Computed values

vacancy-compensated Sm-doped Hf0.5Zr0.5O2 (monoclinic, P21/c) with 6.25% Sm on cation sites and 1.56% vacancies on O sites, fully relaxed Hf15Zr15Sm2O63 supercell, one special quasi-random structure / r2SCAN+rVV10 (remark: not checked against measurements) / Hill bulk modulus 190 GPa / Hill shear modulus 89 GPa
HfO2:(Sc,H) in the polar Pca2₁ phase, 3.12% cation-site Sc and 1.56% anion-site H, fully relaxed Hf31ScO63H supercell, one special quasi-random structure / DFT (r2SCAN) (remark: not checked against measurements) / Hill bulk modulus 220 GPa / Hill shear modulus 116 GPa
monoclinic (P21/c) HfO2 with C on 3.12% of the cation sites, stress-free, one quasi-random Hf31CO64 cell / r2SCAN+rVV10 (remark: not checked against measurements) / Hill bulk modulus 203 GPa / Hill shear modulus 99 GPa
polar Pca2₁ ZrO2 with cation-site fractions of 6.25% Ba and 6.25% W, fully relaxed Zr28Ba2W2O64 supercell, one special quasi-random structure / r2SCAN+rVV10 (remark: not checked against measurements; uncertain, as one strain is very soft) / Hill bulk modulus 159 GPa / Hill shear modulus 76 GPa
monoclinic P21/c ZrO2 co-doped with Y (3.12%) and V (3.12%) on the cation sublattice, fully relaxed Zr30YVO64 supercell, one special quasi-random structure / r2SCAN+rVV10 (remark: not checked against measurements) / Hill bulk modulus 155 GPa / Hill shear modulus 82 GPa